{"compound": "orthorhombic MoSSe", "space_group": "Pnnm, orthorhombic", "system": "ultrathin sheet, 1 monolayer", "method": "MVS", "electron affinity [eV]": 4.20}
{"compound": "In2Si2P3Br3", "system": "ultrathin sheet", "method": "revTPSS", "remark": "doubtful", "electron affinity [eV]": 4.04}
{"compound": "Mo2STe3", "space_group": "C2/m", "system": "sheet, 2 layers", "method": "rVV10", "electron affinity [eV]": 3.90}
{"compound": "InGa3Se4", "space_group": "P2/m", "system": "sheet, 2 layers", "method": "r²SCAN-L", "electron affinity [eV]": 3.94}
{"compound": "rhombohedral InSnTe", "space_group": "R-3m, rhombohedral", "system": "ultrathin sheet, 1 monolayer", "method": "HSEsol", "electron affinity [eV]": 4.30}
{"compound": "ZnSiSb2", "space_group": "I-42d", "system": "(110) surface, 10.7 Å film", "method": "optB88-vdW", "electron affinity [eV]": 4.46}
{"compound": "trigonal MgCdZnSe3 (11-20) surface", "space_group": "P3m1, trigonal", "system": "t_film = 8.3 Å", "method": "DFT (LDA)", "electron affinity [eV]": 4.30}
{"compound": "monoclinic Ag2SiSe3 (010) surface", "space_group": "P21/c, monoclinic", "system": "t_film = 10.3 Å", "method": "DFT-PBEsol", "electron affinity [eV]": 3.96}
{"compound": "CsTlCu2Cl4", "space_group": "I222", "system": "(010) surface, 11.9 Å film", "method": "vdW-DF2", "electron affinity [eV]": 3.23}
{"compound": "RbAgS3", "space_group": "C2/c", "system": "(001) surface, 10.5 Å film", "method": "DFT (LDA)", "electron affinity [eV]": 2.94}
{"compound": "rhombohedral indium oxide (11-20) surface", "space_group": "R-3, rhombohedral", "system": "t_film = 11.1 Å", "method": "HSE03", "electron affinity [eV]": 5.38, "observed": "In2O3 (Ia-3): electron affinity = 4.3 eV"}
{"compound": "tetragonal MnSn4Te5 (110) surface", "space_group": "I4, tetragonal", "system": "t_film = 13.8 Å", "method": "DFT-r2SCAN", "remark": "not the ground state", "electron affinity [eV]": 3.81}
{"compound": "tetragonal ordered Rb0.8K0.2F (100) surface", "space_group": "I4/mmm, tetragonal", "system": "t_film = 7.9 Å", "method": "HISS+SOC", "electron affinity [eV]": 0.59}
{"compound": "monoclinic InRhF6", "space_group": "C2/m, monoclinic", "system": "ultrathin sheet, 3-layer slab", "method": "HSE12", "electron affinity [eV]": 4.79}
{"compound": "orthorhombic LaInPo2 (010) surface", "space_group": "Amm2, orthorhombic", "system": "t_film = 8.9 Å", "method": "DFT-PBEsol", "electron affinity [eV]": 3.70}
{"compound": "tetragonal CdSnZn2Te4 (100) surface", "space_group": "I-4, tetragonal", "system": "t_film = 9.8 Å", "method": "r²SCAN+rVV10", "electron affinity [eV]": 4.29}
{"compound": "trigonal ordered Ga0.5Al0.5P0.5As0.5 (11-20) surface", "space_group": "P3m1, trigonal", "system": "t_film = 5.9 Å", "method": "DFT-HSE06", "electron affinity [eV]": 4.37}
{"compound": "zinc tetracyanoborate", "system": "neutral carbon monovacancy (site 1 of 2) in a sheet, calculated in a cell of 19 atoms", "method": "DFT-r2SCAN", "remark": "doubtful", "electron affinity [eV]": 5.53}
{"compound": "tetragonal rubidium hexachlorotellurate (101) surface", "space_group": "I4/m, tetragonal", "system": "t_film = 11.8 Å", "method": "DFT-HSE06", "electron affinity [eV]": 3.10}
{"compound": "trigonal Ga4NP2As (11-20) surface", "space_group": "P3m1, trigonal", "system": "t_film = 5.6 Å", "method": "DFT-HSE06", "electron affinity [eV]": 4.09}
{"compound": "rhombohedral ordered InP0.75Sb0.25 (11-20) surface", "space_group": "R3m, rhombohedral", "system": "t_film = 10.7 Å", "method": "DFT-r2SCAN", "electron affinity [eV]": 3.99}
{"compound": "orthorhombic potassium cyanide (001) surface", "space_group": "Pmmn, orthorhombic", "system": "t_film = 15.8 Å", "method": "N12-SX", "electron affinity [eV]": 1.00}
{"compound": "Cd3Se2Te", "space_group": "Imm2", "system": "(100) surface, 13.2 Å film", "method": "DFT-r2SCAN", "electron affinity [eV]": 4.23}
{"compound": "K2NiF4-type strontium orthotitanate (100) surface", "system": "t_film = 9.7 Å", "method": "DFT-PBEsol", "electron affinity [eV]": 2.20}
{"compound": "YAgS2", "system": "(001)-oriented film, approximately 12 Å thick, indexed in the ordered unit cell, with Te on the outermost S sites", "method": "DFT (LDA)", "electron affinity [eV]": 4.19}
{"compound": "monoclinic NaAlSe2 (010) surface", "space_group": "C2/c, monoclinic", "system": "t_film = 8.8 Å", "method": "DFT-r2SCAN", "electron affinity [eV]": 2.69}
{"compound": "InGaSTe", "space_group": "R3m", "system": "sheet, 2 layers", "method": "HISS", "remark": "doubtful", "electron affinity [eV]": 4.68}
{"compound": "BaSr4O5", "space_group": "C2/m", "system": "(010) surface, 3.7 Å film", "method": "DFT (LDA)", "electron affinity [eV]": 0.42}
{"compound": "orthorhombic ordered AlP0.5As0.5 (100) surface", "space_group": "Pca21, orthorhombic", "system": "t_film = 3.4 Å", "method": "DFT-HSE06", "electron affinity [eV]": 3.54}
{"compound": "cotunnite PbCl2", "space_group": "Pnma", "system": "(100) surface, 7.7 Å film", "method": "DFT-HSE06", "electron affinity [eV]": 2.78}
{"compound": "monoclinic Ba2AlSiP (010) surface", "space_group": "P21/m, monoclinic", "system": "t_film = 13.0 Å", "method": "DFT-PBEsol", "electron affinity [eV]": 2.71}
{"compound": "trigonal mercuric bromide", "space_group": "P-3m1, trigonal", "system": "ultrathin sheet, 4-layer slab", "method": "r²SCAN+rVV10", "electron affinity [eV]": 5.18}